Calculated properties

Crystal & Space group & Functional & Remark & Sc4CSe3–Sc4CS3 mixing energy (Cmmm endmembers as reference) [meV atom⁻¹] \\
\hline
Sc4CSe2S & Cmmm & WC & doubtful: it includes the strain energy of another functional's geometry & 62.44 \\
Sc4CSeS2 & Cmmm & WC & doubtful: it includes the strain energy of another functional's geometry & -31.97 \\